## monoclinic hafnium dioxide, tin replacing hafnium complexed with calcium replacing hafnium, charge -1, spin 1/2, about C1 symmetry, nucleus: Ca with 7 O at 2.19 to 2.44 Å, part of the defect, 2.44 Å from the atom with the most spin
HSE06 results
remark: this charge is never the stable one; the isotropic part lacks core polarization
isotropic ⁴³Ca hyperfine coupling a: -6.09 MHz
axial ⁴³Ca hyperfine coupling b (A∥ = a + 2b): -1.50 MHz

## β-gallia, nitrogen replacing oxygen complexed with calcium replacing gallium, charge +3, spin 1/2, on the O site with 3 Ga at a mean 1.91 Å and the Ga site with 6 O at a mean 2.00 Å, about C1 symmetry, nucleus: Ca with 5 O at 2.13 to 2.33 Å, part of the defect, 3.39 Å from the atom with the most spin
HSE06 results
remark: the isotropic part lacks core polarization
isotropic ⁴³Ca hyperfine coupling a: -0.24 MHz
axial ⁴³Ca hyperfine coupling b (A∥ = a + 2b): -0.22 MHz

## corundum (aluminium oxide), interstitial hydrogen atom complexed with calcium replacing aluminum, charge +1, spin 1/2, about C1 symmetry, nucleus: Ca with 7 O at 2.08 to 2.89 Å and 1 H at 2.15 Å, part of the defect, 3.99 Å from the atom with the most spin
r2SCAN on HSE06 geometries results
remark: the isotropic part lacks core polarization
isotropic ⁴³Ca hyperfine coupling a: -12.8 MHz
axial ⁴³Ca hyperfine coupling b (A∥ = a + 2b): -3.52 MHz

## monoclinic ZrO2 (P21/c), Ca on Zr's site next to Ta on Zr's site, charge -2, spin 1/2, about C1 symmetry, nucleus: Ca with 7 O at 2.22 to 2.43 Å, part of the defect, 3.31 Å from the atom with the most spin
PBEsol on HSE06 geometries results
remark: the isotropic part lacks core polarization
isotropic ⁴³Ca hyperfine coupling a: -0.06 MHz
axial ⁴³Ca hyperfine coupling b (A∥ = a + 2b): -0.11 MHz